{"compound": "Zn2SnGeSb4", "space_group": "I-4", "method": "SevenNet-l3i5 (machine-learned potential)", "Voigt–Reuss–Hill shear modulus [GPa]": 11.33, "VRH Young's modulus [GPa]": 30.88, "single-crystal elastic constant C11 [GPa]": 48.31, "single-crystal elastic constant C12 [GPa]": 32.37, "single-crystal elastic constant C13 [GPa]": 31.56, "single-crystal elastic constant C33 [GPa]": 48.61}
{"compound": "NaIn₂I₃", "space_group": "Immm, orthorhombic", "method": "DFT-PBEsol", "lowest Γ-point phonon frequency excluding acoustic modes (imaginary reported as negative) [cm⁻¹]": 17.00, "relative permittivity εr (electronic contribution, averaged over directions)": 6.558, "orientationally averaged refractive index in the long-wavelength limit": 2.561}
{"compound": "ordered In₀.₇₅Ga₀.₂₅Bi", "space_group": "I-42m, tetragonal", "method": "DFT-PBEsol", "near-Fermi-level density of states (DOS, window half-width ≈ 0.2 eV) [states/eV per atom]": 0.097, "Voigt–Reuss–Hill shear modulus [GPa]": 15.42, "VRH Young's modulus [GPa]": 40.65, "single-crystal elastic constant C11 [GPa]": 50.96, "single-crystal elastic constant C12 [GPa]": 30.43, "single-crystal elastic constant C13 [GPa]": 30.51}
{"compound": "Hf₂Zr₃TiN₆", "space_group": "P-62m, hexagonal", "method": "SevenNet-l3i5 (machine-learned potential)", "compression modulus [GPa]": 270}